Crystal & Symmetry & Case & Functional & Remark & Result \\
\hline
α-cristobalite SiO$_2$(101) slab bearing 4.9 single silanols (≡Si-OH) per square nanometer of surface & - & band of the umbrella of CH3 bonded to Si (3 modes per cell) at the reacting site before the step O-SiMe3* + MoO2Cl2 → O-MoO2Cl* + SiMe3Cl (earlier: SiMe3(NMe2) binds at O-H and loses NMe2 as HNMe2), lateral cell size 1.6 nm² & r²SCAN+rVV10 & such values missed their lab check in r2SCAN+rVV10 & mean harmonic wavenumber weighted by IR intensity 1272 cm^-1; ν̃_harm with H replaced by ²H 1013 cm^-1 \\
β-Si$_3$N$_4$(0001) with surface densities of 6.0 nm⁻² for NH$_2$ and 6.0 nm⁻² for NH & - & band of the antisymmetric N-H stretch of weakly hydrogen-bonded NH2 bonded to Si (one mode per cell) at the reacting site before the step N-H* + B2H6 → N-B2H5* + H2, lateral cell size 1.5 nm² & rev-vdW-DF2 & such values missed their lab check in r2SCAN+rVV10 & harmonic frequency ω 3492 cm^-1 \\
clean Si$_{0.25}$Ge$_{0.75}$(001)(2×1) & - & band of the Si-B stretch of BH2 bonded to Si (one mode per cell) at the reacting site after the step BH3(g) → BH2* + H* (at the two atoms of one dimer (bare Si and bare Si)), lateral cell size 2.5 nm² & r²SCAN+rVV10 & the product may have lower forms & harmonic frequency ω 696 cm^-1; ν̃_harm with H replaced by ²H 638 cm^-1 \\
(2×1)-reconstructed Si(100) surface with each dimer atom capped by a single H & - & band of the rock of BH2 bonded to B (mixed with the wag of H bonded to two B; one mode per cell) at the reacting site after the step Si-H* + B2H6 → Si-B2H5* + H2, lateral cell size 1.2 nm² & r²SCAN+rVV10 & the product may have lower forms & harmonic frequency ω 885 cm^-1; ν̃_harm with H replaced by ²H 659 cm^-1 \\
AlN(10-10), with one NH2 on each top Al and one H on each top N & - & band of the antisymmetric N-H stretch of weakly hydrogen-bonded NH2 bonded to Al (2 modes per cell) at the reacting site before the step N-H* + N-Hf(NH2)3* → (N)2Hf(NH2)2* + NH3 (earlier: HfCl4 binds at N-H and loses Cl as HCl, then NH3 replaces the grafted group's Cl with NH2, releasing HCl (three times)), 0.9 nm² cell & rev-vdW-DF2 & - & mean harmonic wavenumber weighted by IR intensity 3460 cm^-1 \\
GaN(10$\bar{1}$0) with 1 ML NH$_2$ atop surface Ga and 1 ML H atop surface N (one per site) & - & band of the bend of NH bonded to Ga and Si (the lower in wavenumber of 2 such; one mode per cell) at the reacting site after the step N-H* + SiMe3(NMe2) → N-SiMe3* + HNMe2, lateral cell size 1.0 nm² & DFT (PBEsol) & another conformer than in r2SCAN+rVV10; the product may have lower forms & harmonic frequency ω 626 cm^-1 \\
bare Mo(110) & - & gain peak (mostly the O-H stretch of OH bonded to three Mo) in the infrared difference spectrum (after less before, reacting groups only, field normal to the surface, 20 cm-1 line width) of the step H2O → OH* + H* (H2O dissociates at a bond to H), 1.1 nm² cell & r²SCAN+rVV10 & such values missed their lab check in r2SCAN+rVV10; the product may have lower forms & harmonic frequency ω 3746 cm^-1 \\
HfO2 & Pca21 & interstitial H next to interstitial O, charge -3, C1 symmetry, local vibrational mode: the 2nd highest of 4 & RPBE at r²SCAN's lattice & - & harmonic wavenumber for a supercell of 96 lattice sites with single-k-point sampling 1267 cm^-1 \\
amorphous InGaZnO$_4$ surface with 6.9 OH groups per nm² & - & gain peak (mostly the bend of OH bonded to Si) in the infrared difference spectrum (after less before, reacting groups only, field normal to the surface, 20 cm-1 line width) of the step O-SiH3* + H2O → O-SiH2(OH)* + H2 (earlier: SiH3(NiPr2) binds at O-H and loses NiPr2 as HNiPr2), lateral cell size 1.2 nm² & r²SCAN+rVV10 & such values missed their lab check in r2SCAN+rVV10; one small patch, and a learned potential made the glass; the product may have lower forms & harmonic frequency ω 1213 cm^-1 \\
2H-MoS2 & P63/mmc & C on S's site next to Re on Mo's site, 2H polytype, at the measured lattice, charge 0, Cs symmetry, local vibrational mode: the 3rd highest of 3 & HSE06 hybrid DFT & - & harmonic frequency ω 593 cm^-1 \\
hydroxylated hexagonal La2O3(0001), with 10.0 OH per nm² & - & band of the symmetric La-O stretch of OH bonded to Hf and two La (mixed with the antisymmetric La-O stretch of O bonded to Hf and three La; skeletal bend at Hf bonded to two Cl and four O; one mode per cell) at the reacting site after the step O-HfCl3* + H2O → O-HfCl2(OH)* + HCl (earlier: HfCl4 binds at O-H and loses Cl as HCl), 1.2 nm² cell & r²SCAN+rVV10 & such values missed their lab check in r2SCAN+rVV10; one of several forms of this termination; the product may have lower forms; less sure, as it couples to atoms that were held & harmonic frequency ω 319 cm^-1; ν̃_harm with H replaced by ²H 311 cm^-1 \\
bare α-Al2O3(0001) & - & band of the antisymmetric Al-O stretch of O bonded to three Al and Mo (2 modes per cell) at the reacting site after the step MoCl5 → MoCl4* + Cl*, 1.4 nm² cell & DFT (PBEsol) & such values missed their lab check in r2SCAN+rVV10; the product may have lower forms; less sure, as it couples to atoms that were held & mean harmonic wavenumber weighted by IR intensity 703 cm^-1 \\